DFT results

Calculations on CaLa$_4$HgSe$_8$ in #82 with PBE (remark: doubtful) yield a hole mass (harmonic mean over directions) of 0.327 m_e.

With mBJ, we obtain for BaSnHf$_2$O$_6$ in #123 (remark: doubtful) a hole mass (harmonic mean over directions) of 0.996 m_e.